Computed values

According to BEEF-vdW, the (1 1 0) surface plane of full-Heusler TiFe₂Si (4.0 Å film) (remark: doubtful) has a largest local spin magnetic moment μ_spin of 1.293 μB.

According to EV93, the (0 1 0) surface plane of alpha-RuP₄ (7.0 Å film) has an E_vac − E_CBM of 4.61 eV.

At the DFT-r2SCAN level, the (1 1 0) surface plane of Ag₃CuAl₃ (space group I4mm) (8.4 Å film) shows a mean nearest-neighbor separation of 2.669 Å, a height difference between the highest and lowest nuclei in the film of 6.535 Å and a shortest interatomic distance d_min of 2.431 Å.

According to r2SCAN+D3(BJ), a sheet of ScSe2 has an E_vac − E_VBM of 6.37 eV.

At the r2SCAN-L level, a neutral aluminum-on-copper antisite (Al_Cu) in IrCu₂Al₉ (space group P4/mmm) (48-atom cell) shows a N(E) within ~0.4 eV of EF of 0.349 states/eV per atom.

At the DFT-HSE06 level, the (100) surface of MnNiCu2 (space group I-4m2) (5.4 Å film) shows a net magnetic moment μ of 1.30 Bohr magnetons per atom.

At the DFT-HSE06 level, a neutral hydrogen interstitial defect (Hᵢ) in YCd₂BiO₆ (space group R3) (30-atom cell) shows a calculated widest band gap in the vicinity of the Fermi level of 1.520 eV, a calculated energy gap between occupied and unoccupied states of 0.665 eV, a net spin magnetisation per cell of 1 μB and a largest local spin magnetic moment μ_spin of 0.192 μB.

According to r2SCAN+D3(BJ), a sheet of Sr2TeBr2 (space group R-3m) (3 layers) has a cleaving energy of 0.17 J/m2.

At the DFT-r2SCAN level, Sc₃Ru₂Ni (space group P4/mmm) shows a mean atomic volume of 16.1 Å³ per atom.

According to DFT-HSE06, the (1 0 0) surface plane of HfZrCN (space group I4̄m2) (9.2 Å film) (remark: doubtful: it includes the strain energy of another functional's geometry) has a surface formation energy of 1.58 J/m2.

According to DFT-r2SCAN, a neutral H interstitial in WMo2AlN4 (space group P3m1) (32-atom cell) has a maximum atomic displacement in the host lattice of 0.061 Å.

At the DSH level, an arsenic atom occupying an indium lattice site (As_In) (site 1 of 2) in bixbyite In₂O₃ (space group Ia3̄) (1 in 16) shows a calculated widest band gap in the vicinity of the Fermi level of 2.462 eV and a calculated energy gap between occupied and unoccupied states of 2.462 eV. Measurements on undoped In2O3 (cubic, Ia-3) find a band gap of 2.6 eV (indirect, forbidden).

At the HISS+SOC level, the (112̄0) surface plane of YO (space group R3̄m) (10.7 Å film) shows a calculated band gap of 0.00 eV.

According to GAM, a neutral silver-on-gold antisite (Ag_Au) in Mg₂Au₄AgZn (space group P4/mmm) (32-atom cell) has a N(E) within ~0.4 eV of EF of 0.272 states/eV per atom.

At the r2SCAN+rVV10 level, the (112̄0) surface plane of Zr₂Pd₃NiAl₂ (space group P3m1) (6.3 Å film) shows a work function φ of 4.43 eV.

According to DFT-r2SCAN, a neutral lanthanum-on-zirconium antisite (La_Zr) (site 2 of 2) in La₄Zr₃O₁₂ (space group R3̄) (38-atom cell) has a calculated widest band gap in the vicinity of the Fermi level of 3.841 eV and a calculated energy gap between occupied and unoccupied states of 0.000 eV.